First-principles data

- intact Ga-O bond near the interface of amorphous SiO2 on (-201) β-Ga2O3, 0.0 Å into the β-Ga2O3 from interface 1, total charge 0, reaction: Ga-O + HCl → Ga-Cl + H-O: r2SCAN (remark: one path at one site in one model; the bonds that change differ from those named; not checked against measurements) Ea (forward) 1.40 eV, reverse barrier 1.58 eV, reaction energy -0.18 eV
- Si dangling bond backed by two O and one Si near the SiO2/Si(111) interface, 1.4 Å into the amorphous SiO2 from interface 1, total charge 0, reaction: Si-H → H in one of that atom's back bonds: RPBE (remark: one path at one site in one model; the same calculation in HSE06 missed its lab check) Ea (forward) 2.46 eV, reverse barrier 0.59 eV, reaction energy 1.86 eV
- threefold-coordinated As with a dangling bond, bonded to one As, one Ga and one In, near the interface of Al2O3 on the As-terminated In0.5Ga0.5As(001) surface, 1.3 Å into the In0.5Ga0.5As from interface 1, the upper As-terminated (001) face of In0.5Ga0.5As against Al2O3, total charge 0, reaction: among the atoms of As• + HCl, a step that breaks Al-O and Cl-H and forms As-H, Al-Cl, O-Al, O-Al, Al-O and Al-Cl: r2SCAN (remark: one path at one site in one model; a more direct path may be much lower; may include a change elsewhere in the stack; the start is hardly a minimum; not checked against measurements) Ea (forward) 0.02 eV
- O vacancy in the near-interface region of SiO2 on polar-face 4H-SiC, 1.2 Å into the amorphous SiO2 from interface 2, the C face, (000-1), of 4H-SiC against SiO2, total charge 0, reaction: among the atoms of Si-Si + H2, a step that breaks H-H and forms Si-H and Si-H: HISS (remark: one path at one site in one model; a more direct path may be much lower; not checked against measurements) Ea (forward) 0.80 eV, reverse barrier 3.11 eV
- SiO2/Si0.5Ge0.5(001) interface with the Si0.5Ge0.5 strained to Si, Si dangling bond (backed by two Si and one Ge, a model of the Pb1 centre) near the interface, 1.0 Å into the Si0.5Ge0.5 from interface 1, total charge -1, reaction: Si-H + H in a bond of the channel → bare Si + H2: HISS (remark: one path at one site in one model; the bonds that change differ from those named; the same calculation in HSE06 missed its lab check) Ea (forward) 1.45 eV
- vacant O site near the interface of Al-doped HfO2/SiO2 on Si(001), 2.3 Å into the amorphous SiO2 from interface 2, the first interface of SiO2 with HfO2, total charge 0, reaction: Si-Si + H2 → Si-H + H-Si: RPBE (remark: one path at one site in one model; not checked against measurements) Ea (forward) 1.84 eV, reverse barrier 2.43 eV, reaction energy -0.59 eV
- vacant O site near the boundary between non-crystalline HfO2 and non-crystalline SiO2, 2.0 Å into the amorphous HfO2 from interface 2, total charge +1, reaction: H in the O vacancy → the vacancy + H on a nearby anion: HSE06 (remark: one path at one site in one model; not checked against measurements) Ea (forward) 3.23 eV, reverse barrier 0.78 eV, reaction energy 2.45 eV
- threefold-coordinated Si with back bonds to one Ge, one O and one Si near the interface of HfO2/SiO2 on Si-strained Si0.5Ge0.5(001), 0.7 Å into the Si0.5Ge0.5 from interface 1, the upper (001) face of Si0.5Ge0.5 against SiO2, total charge 0, reaction: among the atoms of Si• + H2S, a step that breaks Ge-Si, Hf-S and S-H and forms Si-H and Si-S: r2SCAN (remark: one path at one site in one model; a more direct path may be much lower; not checked against measurements) Ea (forward) 1.90 eV, reverse barrier 1.85 eV